First-principles data

r²SCAN+rVV10 run on SbCl3 on the hydroxylated (0001) face of alpha-phase Al2O3 bearing 15.3 bridging OH nm⁻², coverage 0.73 per nm², intact finished: slab deformation energy = 0.18 eV, molecular deformation energy on adsorption = 0.09 eV, adsorbate-surface interaction energy relative to the deformed fragments = -1.23 eV, nonlocal dispersion contribution to the adsorption energy = -0.35 eV, change in zero-point energy upon adsorption = 0.01 eV, maximum adsorbate vibrational wavenumber (harmonic approximation) = 344 cm-1